At the rev-vdW-DF2 level, the band of the symmetric N-H stretch of hydrogen-bonded NH2 bonded to Si (one mode per cell) at the reacting site before the step N-H* + Hf(NMe2)4 → N-Hf(NMe2)3* + HNMe2 on a-Si3N4 with NH2 and NH surface densities of 4.3 and 4.3 nm⁻² (supercell cross-section 1.2 nm²) (remark: such values missed their lab check in r2SCAN+rVV10; one small patch, and a learned potential made the glass) shows a harmonic vibrational frequency of 3410 1/cm.

At the r2SCAN meta-GGA level, an interstitial Cl atom (Cl_i) in hafnium nitride [#225] (most stable site, Cl takes a site of N and pushes that atom out, Cl next to 4 N and 6 Hf, host N displaced off the lattice sites) (remark: rough, from a coarse k-mesh) shows a defect relaxation volume of 23.5 Å³.

At the r2SCAN meta-GGA level, an O atom (bonded to 2 Ga and 1 Zn; 3.15 Å from the defect) at interstitial H (charge -1; as a hydroxyl; nearest metals Ga at 2.3 Å, Ga at 2.3 Å, Zn at 3.0 Å, Ga at 3.0 Å and Ga at 3.1 Å) in amorphous gallium zinc oxide with an atomic Ga:Zn ratio of 5:1 (remark: not checked against measurements; a learned potential made the glass; the structure isn't a minimum in HSE06; metals trap two of the electrons; without the cell's charged background, about 0.2 eV higher per unit of positive charge; with the core hole its sign may differ) shows an initial-state O 1s core-level binding energy shift relative to the O average in the defect-free film of 0.21 eV and an initial-state O 1s core-level shift (CLS) from the same atom's binding energy in the pristine structure of 0.15 eV.

According to PW6B95-D3(BJ)//ωB97X-D3(BJ), the reactant complex of the gas-phase insertion Al(CH3CH(CH3)O)(CH3)2 + GeH2 → Al(CH3CH(CH3)O)(GeH2CH3)(CH3) (spin-zero state) (remark: not checked against measurements) has a ΔH(298 K) relative to separated reactants of -153.0 kJ/mol.